HSE06 gives In5P4Sb (100) (space group No. 44) (8.5 Å film) a computed minimum direct band gap of 1.821 eV.
HSE06 gives the point defect N_B in WC-type RuB (25% N) a DOS within ~0.4 eV of EF of 0.239 states/eV per atom.